Simulation summary

Q: What does HSE06 give for Ca₂SrTeO₆ (R3̄, No. 148)?
A: The calculated smallest direct gap is 5.705 eV, the shear modulus (Hill average) is 58.25 GPa, the Young's modulus (Hill average) is 147.9 GPa, the elastic constant C11 is 204.5 GPa, the elastic constant C12 is 80.63 GPa and the elastic constant C13 is 53.99 GPa.

Q: What does revTPSS give for CuAuScMg (F4̄3m, No. 216)?
A: The density of states within about 0.2 eV of the Fermi level is 0.565 states/eV per atom and the mean Fermi velocity is 5.960 10⁵ m/s.

Task: estimate the r²SCAN result for AlRhWNb (P4mm, No. 99).
Answer: formation energy -0.30 eV per atom

Task: estimate the r²SCAN+SOC result for PdTiHf (P4/nmm, No. 129).
Answer: formation energy -0.48 eV per atom